Task: estimate the HSE06+D3 result for monoclinic InS2SbSe [P21/m].
Answer: calculated bandgap energy 1.99 eV